[RPA@r2SCAN] MgZnO2 [R-3m]: energy relative to the P-6m2 structure = -12.74 meV/atom